First-principles data

1. GeSb₂Te₄ in No. 160, Na incorporated on the Ge sublattice (Na_Ge), 1 in 7: r2SCAN+rVV10 lattice parameter along the a axis 4.232 Å, c-axis length 42.77 Å, average distance from the dopant site to its 3 nearest neighbors 3.076 Å, ΔV_atom/V_atom 0.018 %
2. MnCaCsCl₆ in No. 5, I incorporated on the Cl sublattice (I_Cl) (site 1 of 3), 1 in 18: r²SCAN lattice parameter along the a axis 6.968 Å, b 11.39 Å, c-axis length 7.736 Å, average distance from the dopant atom to the nearest neighboring atom 2.700 Å, ΔV_atom/V_atom 1.892 %
3. Ta3Ti2VC6 in P-1, Mo substituting for Ta (site 2 of 2), 1 in 6: r²SCAN lattice parameter along the a axis 3.093 Å, b 5.340 Å, c-axis length 8.141 Å, average distance from the dopant site to its 6 nearest neighbors 2.194 Å, ΔV_atom/V_atom -0.730 %
4. SnIn₃Zn₄Ba₂ in No. 115, Li incorporated on the Zn sublattice (Li_Zn) (site 2 of 3), 1 in 16: r²SCAN lattice parameter along the a axis 4.734 Å, c-axis length 11.45 Å, average distance from the dopant site to its 4 nearest neighbors 2.829 Å, ΔV_atom/V_atom 0.553 %
5. WTa₃S₆Te₂ in No. 1: rVV10 lattice parameter along the a axis 3.365 Å, b 5.899 Å, c-axis length 13.59 Å
6. fcc Ni: PBEsol lattice parameter along the a axis 3.464 Å [observed: a = 3.524 Å (fcc)]
7. Sn₄Au, (001)-cut slab, about 10 Å thick: PBEsol lattice parameter along the a axis 6.488 Å, b 11.77 Å, average nearest-neighbor distance ⟨d_NN⟩ 2.776 Å, thickness between the outermost atoms 8.709 Å
8. low quartz (SiO₂), Pd incorporated on the Si sublattice (Pd_Si), 1 in 18: r²SCAN lattice parameter along the a axis 4.973 Å, c-axis length 5.363 Å, average distance from the dopant site to its 4 nearest neighbors 1.906 Å, ΔV_atom/V_atom 1.486 %
9. chalcopyrite SnZnAs₂, In incorporated on the Zn sublattice (In_Zn), 1 in 8: r²SCAN lattice parameter along the a axis 5.921 Å, c-axis length 11.84 Å, average distance from the dopant site to its 4 nearest neighbors 2.640 Å, ΔV_atom/V_atom 2.539 %
10. Be₂SrK₂F₈ in No. 166, Mg incorporated on the Be sublattice (Mg_Be), 1 in 8: HSE06 lattice parameter along the a axis 5.511 Å, c-axis length 20.57 Å, average distance from the dopant site to its 4 nearest neighbors 1.831 Å, ΔV_atom/V_atom 2.695 %
11. 1T-ZrTe2 in P-3m1: r2SCAN+D3(BJ) lattice parameter along the a axis 3.985 Å, c-axis length 6.716 Å [observed: a = 3.95, c = 6.63 Å (octahedral coordination)]
12. Pt₂RuNb in No. 123, Cu incorporated on the Pt sublattice (Cu_Pt), 6.25% Cu: r²SCAN lattice parameter along the a axis 3.854 Å, c-axis length 4.055 Å, average distance from the dopant site to its 12 nearest neighbors 2.746 Å, ΔV_atom/V_atom -0.552 %